According to r²SCAN+rVV10, an O atom (bonded to H and O, and to Zn of the surface; donating an H bond to O; one of 2 alike) of intact adsorbed H2O2 on hydroxylated wurtzite ZnO(0001), with 5.6 bridging OH per nm² (coverage 0.92 per nm²) (remark: the slab has an unscreened polarization field; at best metastable, as a reacted form is lower; a bond of the surface opens) has a d(O–H) of 1.12 Å, an O-O bond distance of 1.47 Å, a bond length between adsorbate O and surface Zn of 2.09 Å, a H···O distance as donor D in D–H···O of 1.32 Å and a vertical offset Δz from the highest non-H atom of the pre-adsorption surface of 0.7 Å.

At the r²SCAN+rVV10 on rescaled rev-vdW-DF2 geometries level, Sc in place of one Si atom 5.6 Å below the Si-terminated ZrSi2(021) surface (axes c < a < b, Sc relaxes off the site) (remark: the same calculation in rev-vdW-DF2 missed its lab check on pure metals) shows a substitutional formation energy E$_{form}$ (Sc supplied by solid scandium, Si removed to solid silicon) of 1.22 eV.

According to r²SCAN-D4//ωB97X-D3(BJ), the gas-phase ligand-exchange reaction TaH(CH$_{3}$O)$_{4}$ + SiH$_{4}$ → TaH$_{2}$(CH$_{3}$O)$_{3}$ + SiH$_{3}$OCH$_{3}$ (remark: not checked against measurements; the saddle lies below the separated products) has a ΔH‡(298 K) relative to separated reactants on the singlet surface of 35.2 kJ/mol.

At the rev-vdW-DF2 level, the band of the bend of OH bonded to Si (the higher in wavenumber of 2 such; one mode per cell) at the reacting site after the step O-HfBr3* + NH3 → O-HfBr2(NH2)* + HBr (earlier: HfBr4 binds at O-H and loses Br as HBr) on hydroxylated (101) face of α-cristobalite SiO$_{2}$ with 4.9 OH nm⁻² present as single silanols (lateral cell size 1.6 nm²) (remark: such values missed their lab check in r2SCAN+rVV10; the product may have lower forms) shows an ω$_{harm}$ of 1129 cm^-1.